Simulation summary

crystal; space group; case; method; result; experiment
thallium gallium telluride (TlGaTe2); P3m1; -; r2SCAN+rVV10; lowest zone-centre optic mode frequency (negative when imaginary) 15.68 cm^-1; -
MgAu2S4; I41/a; -; DFT-r2SCAN; lowest zone-centre optic mode frequency (negative when imaginary) -28.36 cm^-1; -
hafnium monosulfide (HfS); I4_1md; biaxial ε_∥ = -1%, (001) plane; DFT-PBEsol; lowest zone-centre optic mode frequency (negative when imaginary) 128.8 cm^-1; -
Li7P; Fm-3m; -; PET-MAD-S 1.6 (machine-learned potential); lowest zone-centre optic mode frequency (negative when imaginary) 88.96 cm^-1; -
CaF2; Pnma; -; DFT-HSE06; lowest zone-centre optic mode frequency (negative when imaginary) 84.47 cm^-1; -
Cs4Cu3Ag; Pmm2; -; DFT-PBEsol; lowest zone-centre optic mode frequency (negative when imaginary) 16.80 cm^-1; -
Ga8PAs7; R3m; -; DFT-r2SCAN; "lowest zone-centre optic mode frequency (negative when imaginary) 33.51 cm^-1; direction-averaged lattice contribution to the thermal conductivity at room temperature 32.48 W/m-K; lattice thermal conductivity κ_⊥ (normal to c) at room temperature 35.40 W/m-K; lattice thermal conductivity κ_L along c at room temperature 26.64 W/m-K; direction-averaged lattice contribution to the thermal conductivity at room temperature with every element isotopically pure 33.20 W/m-K"; -
Ni5GeSn; P4/mmm; -; DFT-HSE06; lowest zone-centre optic mode frequency (negative when imaginary) 114.3 cm^-1; -
Ti2V2Au; I4/mmm; -; MACE-MPA-0 (machine-learned potential); lowest zone-centre optic mode frequency (negative when imaginary) 89.53 cm^-1; -
Cu3O; P-31m; external pressure of 6 GPa; HISS; lowest zone-centre optic mode frequency (negative when imaginary) 110.8 cm^-1; -
YNiB2; Amm2; external pressure of 4 GPa; DFT-r2SCAN; lowest zone-centre optic mode frequency (negative when imaginary) 151.9 cm^-1; -
BaAu2Cu3; P6/mmm; -; DFT-PBEsol; "lowest zone-centre optic mode frequency (negative when imaginary) 51.87 cm^-1; phonon-limited basal-plane resistivity at room temperature 22.30 μΩ·cm; ρ_ph(300 K) along c 9.501 μΩ·cm; e-ph coupling constant 0.360; electron mean free path λ (300 K) 9.093 nm"; -
Ta2CoAl3; R-3m; -; DFT-PBEsol; "lowest zone-centre optic mode frequency (negative when imaginary) 106.3 cm^-1; phonon-limited basal-plane resistivity at room temperature 39.69 μΩ·cm; ρ_ph(300 K) along c 32.34 μΩ·cm; e-ph coupling constant 0.379; electron mean free path λ (300 K) 3.784 nm"; -
Sn6STe5; P-3m1; biaxial ε_∥ = -1.5%, (10-10) plane; DFT-r2SCAN; lowest zone-centre optic mode frequency (negative when imaginary) -70.70 cm^-1; -
YTi2N3; P-3m1; -; PET-OMat-S (machine-learned potential); lowest zone-centre optic mode frequency (negative when imaginary) 155.7 cm^-1; -
dicobalt nitride (Co2N); Pnnm; +3.6% [010]/[100] shear strain; PET-OMat-S (machine-learned potential); lowest zone-centre optic mode frequency (negative when imaginary) 109.2 cm^-1; -
MgCd3SeTe3; Pmm2; ε_[010] = -2%, uniaxial; DFT-r2SCAN; lowest zone-centre optic mode frequency (negative when imaginary) 31.74 cm^-1; -
Rb3WO3F3; R3; +3% [1-100]/[11-20] shear strain; DFT-r2SCAN; "lowest zone-centre optic mode frequency (negative when imaginary) 47.82 cm^-1; orientationally averaged electronic relative permittivity ε_r,∞ 2.410; long-wavelength refractive index n_∞ averaged over polarisation directions 1.552"; -
VCo3Si4; R3; -; GFN1-xTB (tight binding); lowest zone-centre optic mode frequency (negative when imaginary) 112.3 cm^-1; -
Au2Cd3; R-3m; -; DFT-PBEsol; lowest zone-centre optic mode frequency (negative when imaginary) 28.34 cm^-1; -
IrNi5; Cmmm; -2.25% biaxial strain parallel to (010), zero out-of-plane strain; DFT-PBEsol; lowest zone-centre optic mode frequency (negative when imaginary) 165.7 cm^-1; -
Rb3K3OS2; Fmm2; -; r2SCAN+D3(BJ)-ATM; "lowest zone-centre optic mode frequency (negative when imaginary) -41.35 cm^-1; orientationally averaged electronic relative permittivity ε_r,∞ 3.553; long-wavelength refractive index n_∞ averaged over polarisation directions 1.885"; -
Sr2OS; R-3m; on the lattice of Ba2OS; PET-OMat-S (machine-learned potential); lowest zone-centre optic mode frequency (negative when imaginary) -90.09 cm^-1; -
wurtzite beryllia; -; -; DFT-r2SCAN; "lowest zone-centre optic mode frequency (negative when imaginary) 340.1 cm^-1; orientationally averaged electronic relative permittivity ε_r,∞ 2.948; long-wavelength refractive index n_∞ averaged over polarisation directions 1.717; optical anisotropy Δn (n_e − n_o) 0.016"; electronic permittivity 2.9 (square of refractive index), refractive index 1.719 (bromellite (wurtzite type), at 589 nm), size of the birefringence 0.015 (bromellite, at 589 nm)
Ca3NbSn2O9; P-3m1; -; DFT-PBEsol; lowest zone-centre optic mode frequency (negative when imaginary) -211.9 cm^-1; -
Ag2SiSTe2; Cmc2_1; -; PET-OMat-S (machine-learned potential); lowest zone-centre optic mode frequency (negative when imaginary) 18.74 cm^-1; -
Cd3ZnSTe3; R3m; -; DFT-PBEsol; "lowest zone-centre optic mode frequency (negative when imaginary) 24.41 cm^-1; direction-averaged lattice contribution to the thermal conductivity at room temperature 4.280 W/m-K; lattice thermal conductivity κ_⊥ (normal to c) at room temperature 4.546 W/m-K; direction-averaged lattice contribution to the thermal conductivity at room temperature with every element isotopically pure 4.356 W/m-K"; -
K3Cu3P2; R-3m; external pressure of 1 GPa; DFT-HSE06; lowest zone-centre optic mode frequency (negative when imaginary) 83.97 cm^-1; -
MoRu3; P63/mmc; -; DFT-r2SCAN; lowest zone-centre optic mode frequency (negative when imaginary) 119.5 cm^-1; -
Y2PdSn3; Cm; -; DFT-PBEsol; "lowest zone-centre optic mode frequency (negative when imaginary) 55.55 cm^-1; e-ph coupling constant 0.646; electron mean free path λ (300 K) 2.856 nm"; -
V3Mo5; P4/mmm; external pressure of 16 GPa; PET-OMat-S (machine-learned potential); lowest zone-centre optic mode frequency (negative when imaginary) 72.78 cm^-1; -
NbIr2Cu; I4/mmm; -; PET-OMat-S (machine-learned potential); lowest zone-centre optic mode frequency (negative when imaginary) 129.2 cm^-1; -